Calculated properties

When the etch step (*O)2Si(OH)2 + HCOOH(g) → (*O)Si(OCHO)(OH)2 + *OH (HCOOH breaking the Si-O back bond) on hydroxylated α-quartz SiO2(0001) (9.7 geminal silanols/nm²) (computational cell spanning 1.44 nm² in the surface plane) is calculated with transition-state theory on RPBE//r2SCAN+rVV10 (remark: r2SCAN+rVV10 missed its lab check on barriers), the log₁₀[r(1 Torr, 25 °C)/s⁻¹] for reaction from the gas phase (r per free site) is -41.4, the log₁₀[r(1 Torr, 250 °C)/s⁻¹] for reaction from the gas phase (r per free site) is -23.6, the log₁₀[r(1 Torr, 600 °C)/s⁻¹] for reaction from the gas phase (r per free site) is -14.0, the log10 of the forward rate constant (s⁻¹) at 25 °C, starting from the adsorbed reactant is -33.6 and the log10 of the forward rate constant (s⁻¹) at 250 °C, starting from the adsorbed reactant is -14.3.